Calculated properties

Formula	Space group	Theory	Result
monoclinic CuInMo₂O₈	C2/c	r²SCAN shifted to the HSE06 gap	refractive index n (λ → ∞) 2.99; optical dielectric constant 8.91; refractive index n (λ = 589 nm) 3.23; long-wavelength birefringence 0.593; Δn at 589 nm 0.609; photon energy hν at the 1 per micron onset of direct absorption 1.30 eV
tetragonal Mo₈V	I4/mmm	r2SCAN	V–Mo nearest-neighbor distance 2.70 Å; shortest Mo–Mo distance 2.71 Å
tetragonal ordered Cd₀.₅Zn₀.₅Te	I-42d	r²SCAN+rVV10	rate of change of the band gap with pressure 84.3 meV/GPa; theoretical bandgap volume deformation potential α_V -3.98 eV; theoretical V(∂E_g^dir/∂V) -3.98 eV; bulk modulus −V(∂P/∂V) 47.2 GPa
SrBi2	P21/m	r²SCAN+rVV10	E_f -0.7 eV/atom